{"formula": "amorphous InGaZnO4 of low density (4.75 g/cm³)", "case": "O atom (bonded to 1 In, 1 Ga and 1 Zn; 3.59 Å from the defect) at interstitial H (charge -1; as H on metal; nearest metals In at 1.9 Å, In at 2.1 Å, In at 2.8 Å, In at 2.8 Å and Zn at 2.9 Å)", "xc": "HSE06 on r2SCAN geometries", "remark": "such values missed their lab check; a learned potential made the glass; the structure isn't a minimum in HSE06; usually not the lowest form at this charge", "¹⁷O quadrupolar coupling constant C_Q [MHz]": 3.96}
{"formula": "a-SiO₂ with F coverage of 4.1 nm⁻²", "case": "Al atom (in C2H6Al; bonded to 2 C, and to O and F of the surface) of reacted AlMe3 (split into C2H6Al (on F and O) and CH3 (on Si)), coverage 0.69 per nm²", "xc": "r2SCAN ΔSCF on r2SCAN+rVV10 geometries", "remark": "its lab check passed, but had no case like this; one small patch, and a learned potential made the glass; the surface is metastable, as it has a lower form; its calibration, in a metal, may not carry over; other products may be lower", "Al 2p3/2 core-electron binding energy (CEBE) from the adsorbate-free substrate's vacuum level on a scale anchored to one measured line [eV]": 79.87}